DFT results

Calculations on B2 RuV with DFT (r2SCAN) yield an electrons per atom (filled shells, V 3d) of 3.8, a band centre from the Fermi level (filled shells, V 3d) of -2.71 eV, an electrons per atom (filled shells, Ru 4d) of 7.3 and a band centre from the Fermi level (filled shells, Ru 4d) of -3.58 eV.
With DFT (r2SCAN), we obtain for Cu2Rh7Y3 (R-3m, rhombohedral) an electrons per atom (filled shells, Y 4d) of 2.0, a band centre from the Fermi level (filled shells, Y 4d) of -2.57 eV, an electrons per atom (filled shells, Rh 4d) of 8.3, a band centre from the Fermi level (filled shells, Rh 4d) of -2.56 eV, an electrons per atom (filled shells, Cu 3d) of 9.7 and a band centre from the Fermi level (filled shells, Cu 3d) of -2.95 eV.
Calculations on Ag6(PF6)F6 (R-3) with DFT (r2SCAN) yield an electrons per atom (filled shells, Ag 4d) of 9.8, a band centre from the Fermi level (filled shells, Ag 4d) of -1.50 eV, an electrons per atom (filled shells, P 3p) of 0.8, a band centre from the Fermi level (filled shells, P 3p) of -9.01 eV, an electrons per atom (filled shells, F 2p) of 5.6 and a band centre from the Fermi level (filled shells, F 2p) of -4.89 eV.
Calculations on Ag7NbS6 (Pc, monoclinic) with DFT (r2SCAN) yield an electrons per atom (filled shells, Ag 4d) of 9.8, a band centre from the valence band top (filled shells, Ag 4d) of -3.49 eV, an electrons per atom (filled shells, Nb 4d) of 4.0, an electrons per atom (filled shells, S 3p) of 4.7 and a band centre from the valence band top (filled shells, S 3p) of -2.84 eV.
Calculations on AgCoCuLa2 (P2_1/m, monoclinic) with DFT (r2SCAN) yield an electrons per atom (filled shells, La 5d) of 2.3, a band centre from the Fermi level (filled shells, La 5d) of -1.83 eV, an electrons per atom (filled shells, La 4f) of 0.2, a band centre from the Fermi level (filled shells, La 4f) of -1.65 eV, an electrons per atom (filled shells, Co 3d) of 7.8 and a band centre from the Fermi level (filled shells, Co 3d) of -2.23 eV.
With DFT (r2SCAN), we obtain for C2CoLaMn (I-4m2, tetragonal) an electrons per atom (filled shells, La 5d) of 2.0, an electrons per atom (filled shells, La 4f) of 0.2, a band centre from the Fermi level (filled shells, La 4f) of -1.99 eV, an electrons per atom (filled shells, Mn 3d) of 5.7, a band centre from the Fermi level (filled shells, Mn 3d) of -2.95 eV and an electrons per atom (filled shells, Co 3d) of 7.7.
Calculations on In4PbS7 (Pmn2_1, orthorhombic) with r²SCAN+rVV10 yield an electrons per atom (filled shells, S 3p) of 4.6 and a band centre from the valence band top (filled shells, S 3p) of -2.04 eV.
Calculations on Au6GaSiSr2 (R-3m, rhombohedral) with DFT (r2SCAN) yield an electrons per atom (filled shells, Si 3p) of 3.4 and a band centre from the Fermi level (filled shells, Si 3p) of -4.44 eV.
With r²SCAN+rVV10, we obtain for indium sulfoiodide (P2_1/c, monoclinic) an electrons per atom (filled shells, In 5s) of 1.0, a band centre from the valence band top (filled shells, In 5s) of -5.65 eV, an electrons per atom (filled shells, In 5p) of 1.5, an electrons per atom (filled shells, S 3p) of 4.6, a band centre from the valence band top (filled shells, S 3p) of -2.10 eV and an electrons per atom (filled shells, I 5p) of 5.2.
With r²SCAN+rVV10, we obtain for Te5Zn (Cmmm, orthorhombic) an electrons per atom (filled shells, Zn 3d) of 10, a band centre from the Fermi level (filled shells, Zn 3d) of -7.17 eV, an electrons per atom (filled shells, Te 5s) of 1.9, a band centre from the Fermi level (filled shells, Te 5s) of -11.43 eV, an electrons per atom (filled shells, Te 5p) of 4.2 and a band centre from the Fermi level (filled shells, Te 5p) of -3.14 eV.
With DFT (r2SCAN), we obtain for In4LaRh2Sr (Amm2, orthorhombic) an electrons per atom (filled shells, In 5s) of 1.1, a band centre from the Fermi level (filled shells, In 5s) of -5.91 eV, an electrons per atom (filled shells, In 5p) of 2.1 and a band centre from the Fermi level (filled shells, In 5p) of -2.65 eV.
With DFT (r2SCAN), we obtain for AgO6Sb2 (C2/m, monoclinic) an electrons per atom (filled shells, O 2p) of 5.0 and a band centre from the valence band top (filled shells, O 2p) of -3.06 eV.
With DFT (r2SCAN), we obtain for ordered Sr0.75Ca0.25F2 (I4/mmm, tetragonal) an electrons per atom (filled shells, F 2p) of 5.8 and a band centre from the valence band top (filled shells, F 2p) of -0.87 eV.
With r²SCAN+rVV10, we obtain for Bi5S8Tl (Cm, monoclinic) an electrons per atom (filled shells, Tl 6s) of 1.9, a band centre from the valence band top (filled shells, Tl 6s) of -4.67 eV, an electrons per atom (filled shells, Tl 6p) of 0.8, an electrons per atom (filled shells, Bi 6s) of 2.0, a band centre from the valence band top (filled shells, Bi 6s) of -9.94 eV and an electrons per atom (filled shells, Bi 6p) of 2.2.
Calculations on MgCu2Zn (Fm-3m) with DFT (r2SCAN) yield an electrons per atom (filled shells, Cu 3d) of 9.8, a band centre from the Fermi level (filled shells, Cu 3d) of -3.29 eV, an electrons per atom (filled shells, Zn 3d) of 10 and a band centre from the Fermi level (filled shells, Zn 3d) of -7.50 eV.
Calculations on RaPtTeO6 (P312) with DFT (r2SCAN) yield an electrons per atom (filled shells, O 2p) of 5.0 and a band centre from the valence band top (filled shells, O 2p) of -3.22 eV.
With r²SCAN+rVV10, we obtain for C11H14O3S2 (P2_1, monoclinic) an electrons per atom (filled shells, C 2p) of 2.9, a band centre from the valence band top (filled shells, C 2p) of -4.69 eV, an electrons per atom (filled shells, H 1s) of 0.7, a band centre from the valence band top (filled shells, H 1s) of -5.30 eV, an electrons per atom (filled shells, O 2p) of 4.7 and a band centre from the valence band top (filled shells, O 2p) of -3.62 eV.
With DFT (r2SCAN), we obtain for Al3La5Sr (P6_3/mcm, hexagonal) an electrons per atom (filled shells, La 5d) of 2.3, a band centre from the Fermi level (filled shells, La 5d) of -1.32 eV, an electrons per atom (filled shells, La 4f) of 0.1, a band centre from the Fermi level (filled shells, La 4f) of -0.82 eV, an electrons per atom (filled shells, Al 3p) of 2.3 and a band centre from the Fermi level (filled shells, Al 3p) of -1.20 eV.
With r²SCAN+rVV10, we obtain for NaUO3Cl (P21/m) an electrons per atom (filled shells, U 6d) of 1.7, a band centre from the valence band top (filled shells, U 6d) of -3.36 eV, an electrons per atom (filled shells, U 5f) of 2.6, a band centre from the valence band top (filled shells, U 5f) of -1.85 eV, an electrons per atom (filled shells, O 2p) of 4.4 and a band centre from the valence band top (filled shells, O 2p) of -2.45 eV.
Calculations on ZrCoAs2 (P4/nmm) with DFT (r2SCAN) yield an electrons per atom (filled shells, As 4p) of 3.6 and a band centre from the Fermi level (filled shells, As 4p) of -4.46 eV.
Calculations on GeSSc4Te2 (P2/m, monoclinic) with DFT (r2SCAN) yield an electrons per atom (filled shells, Sc 3d) of 1.9, a band centre from the Fermi level (filled shells, Sc 3d) of -2.78 eV, an electrons per atom (filled shells, Ge 4s) of 1.4, a band centre from the Fermi level (filled shells, Ge 4s) of -8.84 eV, an electrons per atom (filled shells, Ge 4p) of 3.4 and a band centre from the Fermi level (filled shells, Ge 4p) of -2.30 eV.
Calculations on ZrPtP (P-6m2) with DFT (r2SCAN) yield an electrons per atom (filled shells, Zr 4d) of 3.1, a band centre from the Fermi level (filled shells, Zr 4d) of -2.87 eV, an electrons per atom (filled shells, Pt 5d) of 8.7, a band centre from the Fermi level (filled shells, Pt 5d) of -4.75 eV, an electrons per atom (filled shells, P 3p) of 3.8 and a band centre from the Fermi level (filled shells, P 3p) of -5.03 eV.
With r²SCAN+rVV10, we obtain for Ba(O2)5 (P4/mmm) an electrons per atom (filled shells, Ba 5p) of 5.9, a band centre from the valence band top (filled shells, Ba 5p) of -12.84 eV, an electrons per atom (filled shells, O 2p) of 3.9 and a band centre from the valence band top (filled shells, O 2p) of -5.86 eV.
With DFT (r2SCAN), we obtain for Ca2GaO6Sb (P2_1/c, monoclinic) an electrons per atom (filled shells, Ga 4s) of 0.5, a band centre from the valence band top (filled shells, Ga 4s) of -6.14 eV, an electrons per atom (filled shells, Ga 4p) of 0.8, a band centre from the valence band top (filled shells, Ga 4p) of -3.63 eV, an electrons per atom (filled shells, Sb 5s) of 0.7 and a band centre from the valence band top (filled shells, Sb 5s) of -7.67 eV.
Calculations on LaRh3Sn2 (Imma) with DFT (r2SCAN) yield an electrons per atom (filled shells, Sn 5s) of 1.3, a band centre from the Fermi level (filled shells, Sn 5s) of -8.39 eV, an electrons per atom (filled shells, Sn 5p) of 2.6 and a band centre from the Fermi level (filled shells, Sn 5p) of -3.63 eV.
Calculations on Ag2ScY (P4/mmm, tetragonal) with DFT (r2SCAN) yield an electrons per atom (filled shells, Y 4d) of 2.2, a band centre from the Fermi level (filled shells, Y 4d) of -1.86 eV, an electrons per atom (filled shells, Sc 3d) of 1.8, a band centre from the Fermi level (filled shells, Sc 3d) of -1.73 eV, an electrons per atom (filled shells, Ag 4d) of 9.7 and a band centre from the Fermi level (filled shells, Ag 4d) of -5.28 eV.
Calculations on Al16Mg6Pd7 (Fm-3m, cubic) with DFT (r2SCAN) yield an electrons per atom (filled shells, Pd 4d) of 9.3, a band centre from the Fermi level (filled shells, Pd 4d) of -4.75 eV, an electrons per atom (filled shells, Al 3p) of 2.5 and a band centre from the Fermi level (filled shells, Al 3p) of -4.19 eV.
Calculations on GeRh8Sb2 (Immm, orthorhombic) with DFT (r2SCAN) yield an electrons per atom (filled shells, Rh 4d) of 8.3, a band centre from the Fermi level (filled shells, Rh 4d) of -2.72 eV, an electrons per atom (filled shells, Ge 4s) of 1.4, a band centre from the Fermi level (filled shells, Ge 4s) of -9.64 eV, an electrons per atom (filled shells, Ge 4p) of 2.7 and a band centre from the Fermi level (filled shells, Ge 4p) of -4.58 eV.
With DFT (r2SCAN), we obtain for LiCa2InGe2 (Pnma) an electrons per atom (filled shells, Ge 4p) of 3.8 and a band centre from the valence band top (filled shells, Ge 4p) of -2.23 eV.
With r²SCAN+rVV10, we obtain for La2S6TbTl3 (C2/m, monoclinic) an electrons per atom (filled shells, Tl 6s) of 1.9, a band centre from the valence band top (filled shells, Tl 6s) of -4.34 eV, an electrons per atom (filled shells, Tl 6p) of 0.9, an electrons per atom (filled shells, La 5d) of 1.7, an electrons per atom (filled shells, La 4f) of 0.2 and a band centre from the valence band top (filled shells, La 4f) of -1.72 eV.
With DFT (r2SCAN), we obtain for K2CmF7 (C2/c) an electrons per atom (filled shells, F 2p) of 5.5 and a band centre from the valence band top (filled shells, F 2p) of -1.57 eV.
With DFT (r2SCAN), we obtain for AlNb6Te (Pm-3, cubic) an electrons per atom (filled shells, Nb 4d) of 4.4, a band centre from the Fermi level (filled shells, Nb 4d) of -1.77 eV, an electrons per atom (filled shells, Al 3p) of 2.3, a band centre from the Fermi level (filled shells, Al 3p) of -2.29 eV, an electrons per atom (filled shells, Te 5s) of 1.5 and a band centre from the Fermi level (filled shells, Te 5s) of -13.29 eV.